Task: estimate the GGA-PBEsol result for rhombohedral YAuTe2 [R-3m, rhombohedral].
Answer: calculated density 6.218 g/cm³, nearest-neighbor distance averaged over all atoms 2.686 Å, unit cell dimension a 4.460 Å, unit cell dimension c 25.17 Å and mean distance between the Te site and its first-shell neighbors 2.566 Å

Q: What does r2SCAN meta-GGA give for monoclinic ordered WSi0.5Ge0.5 [P2/m, monoclinic]?
A: The calculated density is 13.02 g/cm³, the nearest-neighbor distance averaged over all atoms is 2.560 Å, the unit cell dimension a is 2.809 Å, the lattice constant b is 3.971 Å, the unit cell dimension c is 5.441 Å and the lattice parameter β (conventional cell) is 100.3 degrees.

Task: estimate the r2SCAN meta-GGA result for rhombohedral KGeP [R3m, rhombohedral].
Answer: calculated density 3.132 g/cm³, nearest-neighbor distance averaged over all atoms 2.718 Å, unit cell dimension a 3.734 Å, unit cell dimension c 18.80 Å and average distance from the K site to its 14 nearest neighbors 3.565 Å

Q: What does HSE06 hybrid DFT give for Zn2SnO4 [Imma]?
A: The calculated density is 6.348 g/cm³, the nearest-neighbor distance averaged over all atoms is 1.999 Å, the unit cell dimension a is 6.091 Å, the lattice constant b is 12.41 Å, the unit cell dimension c is 8.679 Å and the average distance d_avg from Sn to the 4 nearest atoms is 1.958 Å.
Experimentally, Zn2SnO4 (spinel, Fd-3m) has a density of 6.393 g/cm³ (X-ray density).